B3PW91 predicts that bismuthinite (Bi2S3) in Pnma (at 6 GPa) has a computed minimum vertical band gap of 2.114 eV. In the lab, Bi2S3 (Pnma) shows a smallest direct gap of 1.7 eV (electrodeposited film). PBEsol+D3(BJ) gives MgSn5O6 in #99 ((001) plane strained biaxially by +2%) a computed minimum vertical band gap of 1.390 eV. DD-RSH-CAM gives B2PAs in #122 (uniaxial [001] strain of -0.8%) a computed minimum vertical band gap of 1.873 eV. RS-DDH predicts that Ag3TlZrS4 in #215 (lattice parameters set to Ag3TlTiS4 values) has a computed minimum vertical band gap of 3.716 eV. r2SCAN+rVV10 predicts that GeClBr in C2/m (at 6 GPa) has a computed minimum vertical band gap of 2.255 eV. HSE predicts that BaSn7P10 in P1 has a computed minimum vertical band gap of 1.734 eV. r2SCAN+rVV10 gives NbNO2F6 in #12 (under 1.5 GPa) a computed minimum vertical band gap of 4.313 eV. DD-r2SCANH gives Al5As3Se3 in #25 (under 2 GPa) a computed minimum vertical band gap of 2.266 eV.